compound & space group & case & method & remark & result \\
\hline
bilayer of GaSe-type GaInS2 (S-Ga-In-S from the bottom) on SnS2 with its upper layer shifted 5/12 of the cell's long diagonal from AbC CbbC stacking & - & sites lettered from the bottom, anions in capitals, strained to a common lattice, AbC AccA is at 1/3 & r2SCAN+rVV10 & not checked against measurements & energy relative to AbC AccA stacking 9.05 meV per unit cell; interlayer distance between facing atomic planes 3.171 Å; electrostatic potential difference (vacuum above minus vacuum below) -396.4 mV \\
ordered Hf$_{0.5}$Zr$_{0.5}$O$_2$ & Pc & complex formed by Sr substituting for Hf and Ti substituting for Hf (SrHf–TiHf), polar orthorhombic phase, Hf and Zr in alternate (001) planes, charge -1, spin 1/2, about C1 symmetry, nucleus: O with 1 O at 2.07 Å, 1 Hf at 2.08 Å, 1 Zr at 2.10 Å and 1 Sr at 2.33 Å, with the most spin & r2SCAN on HSE06 geometries & this charge is never the stable one & ¹⁷O quadrupolar coupling constant C$_Q$ -8.94 MHz; spin density integrated over the atom's Voronoi cell 0.555 electrons \\
hydroxylated anatase TiO2(001), with 4.7 terminal OH per nm² & - & C atom (bonded to 3 H and C) of intact adsorbed BuPO3H2, coverage 0.78 per nm² & PBEsol ΔSCF on r2SCAN+rVV10 geometries & its lab check passed, but had no case like this; the real surface's full reconstruction is left out & C 1s binding energy (referenced to the vacuum level of the adsorbate-free surface, calibrated to one measured line) 290.25 eV \\
gaseous InMe(SiH3) & - & name: methyl(silyl)indium & binary-encounter-Bethe (BEB) theory on G0W0 levels//ωB97X-D3(BJ) & not checked against measurements & electron-impact TICS at 8 eV 0.235 Å²; electron-impact TICS at 10 eV 0.833 Å²; electron-impact TICS at 12 eV 1.57 Å²; electron-impact TICS at 15 eV 3.46 Å²; electron-impact TICS at 20 eV 6.53 Å²; electron-impact TICS at 30 eV 10.4 Å² \\
SiH2CH3 adsorbed on Si-terminated MnP-type RhSi(011) (axes b < a < c) precovered with 4.4 CH2CHCH2 per nm² & - & 1.58 nm² cell & r2SCAN+rVV10//rev-vdW-DF2 & the same calculation in rev-vdW-DF2 missed its lab check on clean surfaces & formation energy relative to CH$_4$(g), SiH$_4$(g) and H$_2$(g) -0.23 eV; adsorption energy relative to that on the clean surface (positive = destabilized) 0.91 eV \\
6-layer WS$_2$ with AbA BcB CaC AbA BcB AbA stacking & - & sites lettered from the bottom, anions in capitals & LDA & not checked against measurements & calculated bandgap energy 0.83 eV \\
BN (boron nitride) & F$\bar{4}$3m & Pt interstitial migration, path: the lowest for long-range travel, charge 0 & r2SCAN & not checked against measurements & migration barrier at a hydrostatic volumetric strain of -1.5% 4.303 eV; migration barrier at a hydrostatic volumetric strain of +1.5% 4.384 eV; migration energy at -2% biaxial strain in the (001) plane for the most favorable orientation 4.678 eV; migration energy at +2% biaxial strain in the (001) plane for the most favorable orientation 4.580 eV; minimum hopping barrier among orientations at ε = -1% under uniaxial stress σ ∥ [110] 4.451 eV; minimum hopping barrier among orientations at ε = +1% under uniaxial stress σ ∥ [110] 4.454 eV \\
NiAl (nickel monoaluminide) & Pm$\bar{3}$m & vacancy-mediated migration of Ca, starting from Ca on Ni's site and a vacancy of Ni, whose lowest pair has Ca moved to Al's site, rich limits set by the pure elements or spontaneous vacancies, ignoring other compounds & PBEsol on r2SCAN geometries & the same calculation in r2SCAN missed its lab check; may not be converged with the cell's size; an upper bound; diffusion in real samples may be far faster & diffusion activation energy at the equilibrium vacancy concentration under Ni-rich conditions 3.65 eV; diffusion activation energy at the equilibrium vacancy concentration under Al-rich conditions 2.53 eV \\